Calculated properties

formula  symmetry  case  method  result
ScWCr4  F-43m  molybdenum incorporated on the tungsten sublattice, 12.5% Mo  r²SCAN  density of states within about 0.4 eV of the Fermi level 0.630 states/eV per atom
SrMg6Ge2  P4/mmm  arsenic incorporated on the germanium sublattice, 1 in 8  HSE03  density of states within about 0.4 eV of the Fermi level 0.307 states/eV per atom
ScAuAl  P-62c  -  r²SCAN  density of states within about 0.4 eV of the Fermi level 0.409 states/eV per atom
β-tungsten diphosphide  -  -  r2SCAN+SOC  density of states within about 0.4 eV of the Fermi level 0.169 states/eV per atom
Y3CuGa2Al3  P31m  neutral yttrium antisite on the gallium site, 27-atom cell  GGA-PBEsol  density of states within about 0.4 eV of the Fermi level 0.487 states/eV per atom
Sr2Pt3AgGe4  C222  silicon incorporated on the germanium sublattice (site 3 of 3), 1 in 12  GGA-PBEsol  density of states within about 0.4 eV of the Fermi level 0.452 states/eV per atom
HfNiAl5  P4/mmm  scandium incorporated on the hafnium sublattice, 1 in 4  HSE  density of states within about 0.4 eV of the Fermi level 0.282 states/eV per atom
ordered Zr0.5Ti0.5VN2  R3m  oxygen incorporated on the nitrogen sublattice (site 4 of 8), 12.5% O  LDA  density of states within about 0.4 eV of the Fermi level 0.633 states/eV per atom
MgAg8Sn2  C2/m  -  LDA  density of states within about 0.4 eV of the Fermi level 0.283 states/eV per atom
MgTiPdIn  P4mm  neutral titanium antisite on the indium site, 32-atom cell  GGA-PBEsol  density of states within about 0.4 eV of the Fermi level 0.822 states/eV per atom
Ta4MoSSe9  Cm  -  r2SCAN+D3(BJ)  density of states within about 0.4 eV of the Fermi level 0.519 states/eV per atom
Ti7C3N4  R-3m  zirconium incorporated on the titanium sublattice (site 2 of 4), 14.3% Zr  r²SCAN  density of states within about 0.4 eV of the Fermi level 0.315 states/eV per atom
L12 AuCu3  -  zirconium incorporated on the gold sublattice, 1 in 8  r²SCAN  density of states within about 0.4 eV of the Fermi level 0.335 states/eV per atom
NbWSnS6  -  freestanding sheet  HSE  density of states within about 0.4 eV of the Fermi level 0.224 states/eV per atom
Ta3Cr8Ga  P3m1  neutral Cr vacancy (site 1 of 4), 36-atom cell  r²SCAN  density of states within about 0.4 eV of the Fermi level 0.774 states/eV per atom
TiPd2  I4/mmm  indium incorporated on the palladium sublattice, 1 in 18  HSE  density of states within about 0.4 eV of the Fermi level 0.369 states/eV per atom
LaRh6Sn4  P-6m2  antimony incorporated on the tin sublattice (9-fold site), 1 in 12  MS-B86bl  density of states within about 0.4 eV of the Fermi level 0.470 states/eV per atom
Cu3SbS4  Pmn2_1  chromium incorporated on the copper sublattice (site 1 of 2), 1 in 12  r²SCAN  density of states within about 0.4 eV of the Fermi level 0.401 states/eV per atom
HfCu2Al  P63/mmc  -  HSE  density of states within about 0.4 eV of the Fermi level 0.267 states/eV per atom
MgAg5Zn  P4/mmm  neutral Ag-on-Mg antisite, 28-atom cell  LDA  density of states within about 0.4 eV of the Fermi level 0.308 states/eV per atom
Sc4RuAg3  P4/mmm  -  MGGAC  density of states within about 0.4 eV of the Fermi level 0.728 states/eV per atom
TaW3S5Te3  Pm  -  r2SCAN+SOC  density of states within about 0.4 eV of the Fermi level 0.332 states/eV per atom
Al2B3As3Sb2  C2  germanium incorporated on the aluminum sublattice (site 2 of 2), 1 in 10  LDA  density of states within about 0.4 eV of the Fermi level 0.197 states/eV per atom
Ni5Cu7  P3m1  -  HSE  density of states within about 0.4 eV of the Fermi level 0.269 states/eV per atom; spin polarisation near the Fermi level -17.36 %; largest spin moment on one atom 1.081 μB